formula & space group & system & method & cleavage energy [J/m²] \\
\hline
ZrSeTe & P63mc & sheet, layer number N = 1 & rVV10 & 0.37 \\